First-principles data

Formula; System; Theory; Remark; Result
amorphous In-Ga-Zn oxide (In:Ga:Zn = 1:1:4); Zn atom (bonded to 4 O at 1.93 to 1.99 Å), defect-free, quenched sample 2; r2SCAN; "such values missed their lab check; a learned potential made the glass"; "⁶⁷Zn NMR quadrupolar coupling parameter C_Q 10.0 MHz; asymmetry parameter of the nuclear quadrupole interaction 0.82"
the reaction Ru(dmpd)2(g) + 39/2 O2(g) → Ru(s) + 14 CO2(g) + 11 H2O(g); dmpd: 2,4-dimethylpentadienyl; optB88-vdW//rev-vdW-DF2; this method missed its lab check, putting depositions too far uphill; "reaction energy without zero-point or thermal corrections -80.76 eV; reaction Gibbs energy at 200 °C with all gaseous species at partial pressures of 1 bar -83.12 eV; reaction Gibbs energy at 300 °C with all gaseous species at partial pressures of 1 bar -83.71 eV; reaction Gibbs energy at 400 °C with all gaseous species at partial pressures of 1 bar -84.30 eV"
near-interface N vacancy in Al2O3/GaN(0001); 0.9 Å into the GaN from interface 2 (N-face (000-1) GaN against Al2O3), site bonded to 1 Al + 3 Ga; HSE06; "one site in one model; a metastable level; this method missed its lab check"; "thermodynamic charge transition level ε(+2/+1) referenced to the GaN valence band maximum 0.74 eV; trap depth below the GaN conduction band edge, +2/+1 transition 2.47 eV; Et − Ev (+2/+1), a-Al2O3 2.19 eV; thermodynamic transition level (+2/+1), energy below the conduction band minimum of amorphous Al2O3 3.25 eV"
CH3NC(CH3)(O)NCH2_ads on cobalt (0001); -; r²SCAN+rVV10//rev-vdW-DF2; the same calculation in rev-vdW-DF2 missed its lab check; formation energy with CH4(g), NH3(g), H2O(g) and H2(g) as reference species 4.94 eV
amorphous In-Ga-Zn oxide (In:Ga:Zn = 2:1:1); "O atom (bonded to 1 In, 1 Ga and 2 Zn; 3.06 Å from the defect) at an O vacancy (charge +2; the missing O was bonded to 1 In, 2 Ga and 1 Zn; nearest metals Ga at 2.1 Å, Ga at 2.2 Å, In at 2.7 Å, Ga at 3.0 Å and Zn at 3.1 Å)"; HSE06 on r²SCAN geometries; "such values missed their lab check; a learned potential made the glass; includes a lasting rearrangement of the glass"; C_Q(¹⁷O) -3.36 MHz
Si0.5Ge0.5(100), with OH on each dimer's Si and H on its Ge, on alternate sides of the row; butanethiol adsorbed, 1.22 nm² cell, gas at 10 Pa; transition-state theory on rev-vdW-DF2//r²SCAN+rVV10; "not checked against measurements; one random arrangement of the alloy"; log10(equilibrium coverage) of the molecularly adsorbed species at 250 °C, as a fraction of sites and with reactions neglected -7.8
gas-phase reaction Ge(OEt)4 + H2S → Ge(OEt)3(SH) + EtOH; -; transition-state theory on r²SCAN-D4//PBE0-D3(BJ); "not checked against measurements; the barrier from the reactants' complex may be much higher"; "log10(k′/s⁻¹), with k′ the pseudo-first-order rate constant at 100 Pa co-reactant and 200 °C -4.4; log10(k′/s⁻¹), with k′ the pseudo-first-order rate constant at 100 Pa co-reactant and 300 °C -3.2; log10(k′/s⁻¹), with k′ the pseudo-first-order rate constant at 100 Pa co-reactant and 400 °C -2.4"
low quartz (SiO2); C_O defect, in the q = -2 charge state; r2SCAN; "such values missed their lab check; the frozen core may make Si's shifts 10 to 20% too large"; "initial-state Si 2p BE shift vs. pristine bulk (one atom, 0.2 Å from defect center) -2.63 eV; initial-state Si 2p BE shift vs. pristine bulk (one atom, 2.8 Å from defect center) -1.77 eV; initial-state Si 2p core-level binding-energy shift relative to the perfect crystal (single atom 2.9 Å from the defect center, lower value of the 2 inequivalent sites at that distance) -2.50 eV; initial-state Si 2p core-level binding energy shift relative to the pristine crystal for an atom 2.9 Å from the defect center (higher value of 2 inequivalent site types at that distance) -2.40 eV; initial-state Si 2p BE shift vs. pristine bulk (one atom, 4.5 Å from defect center) -3.20 eV"